SrAg2Y (Fm-3m); LDA; volume 24.1 Å³/atom
Hf2TiS2Se4 (P3m1), -4.5% biaxial strain parallel to (0001), zero out-of-plane strain; r2SCAN+rVV10; density of states within about 0.2 eV of the Fermi level 0.152 states/eV per atom
Sc3CdGa2 (P4/mmm); GAM; volume 20.2 Å³/atom
MnHfCl6 (R-3); HSE06; computed band gap 4.52 eV
Cd3In2GaP3Se3 (Cm); LDA; hole mass (harmonic mean over directions) 0.081 m_e
φ-AgIn2 (I4/mcm), at p = 1 GPa; r²SCAN; density of states within about 0.2 eV of the Fermi level 0.375 states/eV per atom
IrPtRu2Ni4Si4 (I4mm); PET-OMat-S (machine-learned potential); highest zone-centre vibration of the computed cell 438.1 cm⁻¹
hcp zinc; optB88-vdW; density of states within about 0.4 eV of the Fermi level 0.285 states/eV per atom; Drude plasma energy (mean over directions) 9.510 eV; Drude plasma energy (in the basal plane) 9.129 eV; Drude plasma energy (along c) 10.23 eV; resistivity times mean free path, ρλ (mean over directions) 7.526 10⁻¹⁶ Ω m²; resistivity times mean free path, ρλ (in the basal plane) 8.078 10⁻¹⁶ Ω m²; vs observed: plasma energy = 10 eV
Ti2TaW5 (C2/m); r²SCAN (remark: without LO-TO splitting); highest zone-center phonon frequency 296 cm-1
Mg4ZnO5 (R-3m), -1.6% (0001) biaxial strain; r²SCAN; mean lattice thermal conductivity at 300 K 18.06 W/(m K); lattice thermal conductivity across the c axis at 300 K 23.10 W/(m K); lattice thermal conductivity along the c axis at 300 K 7.985 W/(m K); mean lattice thermal conductivity at 300 K with a single isotope of each element 19.39 W/(m K)
Mg2Nb2O7 (C2/m); vdW-DF-cx (remark: doubtful: it includes the strain energy of another functional's geometry); formation energy -2.94 eV/atom
Na2HOBr (P21/m); SevenNet-l3i5 (machine-learned potential); shear modulus (Hill average) 9.26 GPa; Young's modulus (Hill average) 24.69 GPa; highest zone-centre vibration of the computed cell 3695 cm⁻¹; Poisson's ratio (Hill average) 0.333; longitudinal speed of sound in a polycrystal 3.692 km/s; transverse speed of sound in a polycrystal 1.848 km/s
InAlPSb (P2221); r²SCAN; volume 27.3 Å³/atom
Ga3AlPAs3 (Amm2), +1.5% biaxial strain in the (001) plane; r²SCAN; computed band gap 1.20 eV
Ba4SbAs (P4/mmm); HSE06; density of states within about 0.2 eV of the Fermi level 0.466 states/eV per atom; shear modulus (Hill average) 11.91 GPa; Young's modulus (Hill average) 31.08 GPa; elastic constant C11 41.65 GPa; elastic constant C12 24.14 GPa; elastic constant C13 13.89 GPa
Sc4NiIr3 (I4/mmm); r²SCAN; density of states within about 0.2 eV of the Fermi level 0.403 states/eV per atom